DFT results

At the r2SCAN meta-GGA level, Fe₅Ge (space group P3̄m1) (spin polarization neglected) shows a computed band gap of 0.00 eV.

At the HSE06 hybrid DFT level, Tl2SCl4Br2 (space group I4/mmm) shows a computed band gap of 2.53 eV.

According to HSE06+D3(BJ), IrSeBr (space group Pmmn) (at a pressure of 3 GPa) has a computed band gap of 0.66 eV.

According to HSE06 hybrid DFT, NbVCo6 (space group P-6m2) has a computed band gap of 0.00 eV.

According to HSEsol, wolframite InTaO4 (space group P2/c) has a computed band gap of 5.15 eV.

At the r2SCAN+SOC level, hexagonal WC shows a computed band gap of 0.00 eV. When it is measured, the band gap is 0 eV (a metal, no gap).

According to DFT-LDA, Pb4ZnSeTe4 (space group I4/mmm) has a computed band gap of 0.41 eV.

At the PBE0 level, RbTaI₆ (space group C2/m) shows a computed band gap of 2.23 eV.

According to DFT (PBEsol), TiNi3 (space group Pmmn) (at 10 GPa) has a computed band gap of 0.00 eV.

According to HSE06 hybrid DFT, KRb₅Ag₂Br₄ (space group C2/m) has a computed band gap of 2.31 eV.

According to DFT (PBEsol), MAX-phase Nb₂GaC (+2.4% strain applied along the [112̄0] axis) has a computed band gap of 0.00 eV.

At the AM05 level, GaVO₄ (space group I4₁/amd) shows a computed band gap of 3.17 eV.

According to DFT (PBEsol), TiIrSi (space group Pnma) (at a pressure of 15 GPa) has a computed band gap of 0.00 eV.

At the r2SCAN meta-GGA level, Sn3Si3C4Ge2 (space group Cm) (+1.6% biaxial strain in the (001) plane) shows a computed band gap of 0.00 eV.

At the HSE06 hybrid DFT level, Cu₂ZnGeSTe₃ (space group Cm) (under biaxial strain of -2.4% in the (001) plane) (remark: doubtful) shows a computed band gap of 0.48 eV.

According to evGW@r2SCAN, Y₂ScAlO₆ (space group C2/m) has a computed band gap of 6.82 eV.